Simulation summary

According to r2SCAN+rVV10, AcCBr (space group C2/m) has an exfoliation energy (E_exf) of 12.4 meV Å⁻². According to r2SCAN+D4, PtTeS (space group P3m1) (orbitals: Pt S Te) has an exfoliation energy (E_exf) of 31.3 meV Å⁻², a proportion of platinum s states at the top of the valence band of a free-standing single layer of 0.0 %, a Pt d-orbital contribution to the VBM of an isolated layer of 13 %, a proportion of sulfur s states at the top of the valence band of a free-standing single layer of 0.0 %, a S p-projected share of the highest occupied states of the isolated monolayer of 61 % and a proportion of tellurium s states at the top of the valence band of a free-standing single layer of 0.0 %. At the r2SCAN+rVV10 level, La2PBr2 (space group P-3m1) shows an exfoliation energy (E_exf) of 12.6 meV Å⁻². At the r2SCAN+rVV10 level, chromium sulfur bromide (CrSBr) (space group Pmmn) shows an exfoliation energy (E_exf) of 15.0 meV Å⁻². At the r2SCAN+rVV10 level, Nd2Te5 (space group Cmcm) shows an exfoliation energy (E_exf) of 21.7 meV Å⁻² and an exfoliation energy without dispersion correction of 5.4 meV Å⁻². According to r2SCAN+rVV10, YCCl (space group C2/m) has an exfoliation energy (E_exf) of 13.5 meV Å⁻². According to r2SCAN+rVV10, SnTe (space group Pnma) has an exfoliation energy (E_exf) of 28.1 meV Å⁻² and an exfoliation energy without dispersion correction of 12.8 meV Å⁻². According to r2SCAN+rVV10, hafnium disulphide (HfS2) (space group P63/mmc) has an exfoliation energy (E_exf) of 17.1 meV Å⁻².